Calculated properties

compound	symmetry	case	theory	remark	result
diamond cubic silicon	Fd-3m	Se substitutional, charge-state-specific ground-state geometry	r²SCAN	-	isotropic elastic dipole in charge state +1 with the Fermi level at the VBM (positive for lattice expansion) 3.3 eV
zinc-blende gallium arsenide	F-43m	Ti substituting for Ga, charge-state-specific ground-state geometry	HSE	-	isotropic elastic dipole in charge state +1 with the Fermi level at the VBM (positive for lattice expansion) 2.4 eV
zinc-blende indium phosphide	-	O substituting for P, charge-state-specific ground-state geometry	DD-r2SCAN	-	isotropic elastic dipole in charge state +1 with the Fermi level at the VBM (positive for lattice expansion) -8.8 eV
face-centered cubic iridium	-	Be substitutional	RPBE	the same calculation in PBEsol missed its lab check	isotropic elastic dipole (positive for lattice expansion) -8.1 eV